Calculated properties

LDA gives Ir2FeCr [Pmmm] (+3% biaxial strain parallel to (001), zero out-of-plane strain) a net moment of 0.50 μB/atom.

r2SCAN gives VRhCoIr [Pmmm] (+0.8% biaxial strain in the (001) plane) a density of states within about 0.2 eV of the Fermi level of 0.558 states/eV per atom, a mean Fermi velocity of 4.314 10⁵ m/s, an energy relative to the unstrained cell of 2.611 meV/atom and a mean in-plane stress, positive in tension of 4.019 GPa.

PBEsol gives Cu4GeSb3 [Pm-3m] (remark: without LO-TO splitting) a top optical phonon of 195 cm-1.

SevenNet-0 (machine-learned potential) predicts that Ni3IrGe2Si2 [Amm2] (remark: doubtful: it relaxed to a cell whose proportions differ from the given one's by over 8%; without LO-TO splitting) has a top optical phonon of 416 cm-1.

PBEsol gives BiIn6Ag [P4/mmm] a volume of 25.0 Å³/atom.

LDA predicts that CsKTeSe [P3m1] (remark: doubtful) has a hole mass (harmonic mean over directions) of 1.318 m_e.

SevenNet-0 (machine-learned potential) predicts that Hf6RhGa2 [P-62m] has a lowest optical phonon at the zone centre (negative if imaginary) of 46.41 cm⁻¹.

GAM gives ZnPd4La [Cmmm] a density of states within about 0.2 eV of the Fermi level of 0.386 states/eV per atom.